Computed values

At the r2SCAN+rVV10 level, an F atom (bonded to 2 Hf of the surface) of reacted WF6 (split into F5OW (with O from the slab, on Hf) and F (on Hf)) on bare monoclinic HfO2(001) (coverage 0.95 per nm²) (remark: the surface is metastable, as it has a lower form; other products may be lower) shows a shortest bond length F-Hf (to the surface) of 2.08 Å, a longest bond length F-Hf (to the surface) of 2.16 Å and a height above the adsorbate-free surface's top heavy atom of 0.1 Å.